Simulation summary

PbCoOsO6 (space group P312) was studied in r2SCAN+U, where its valence-band separation Ev1 − Ev2 within the VBM spin channel equals 0.04 eV.